Computed values

* Ga4AlSb4As (Imm2): r2SCAN density 5.201 g/cm³, mean distance to the nearest neighbour 2.609 Å, lattice constant a 4.284 Å, lattice constant b 4.285 Å, lattice constant c 30.19 Å, mean distance from the Sb site to its 4 nearest neighbours 2.645 Å